{"formula": "MoWSO3", "case": "free-standing 2D crystal", "xc": "PET-MAD-S 1.6 (machine-learned potential)", "ΔE_mix vs. isostructural 2D WMoO4 and 2D WMoS4 [meV atom⁻¹]": 24.12}
{"formula": "MoWS2O2", "case": "free-standing 2D crystal", "xc": "PET-MAD-S 1.6 (machine-learned potential)", "ΔE_mix vs. isostructural 2D WMoO4 and 2D WMoS4 [meV atom⁻¹]": 16.33}